First-principles data

1. PdAu5 in Cmmm: DFT (r2SCAN) shear modulus 25.1 GPa, Young's modulus 71.6 GPa, Poisson ratio 0.42, density 17.7 g/cm³, hydrostatic bulk modulus 158 GPa, universal anisotropy index 1.1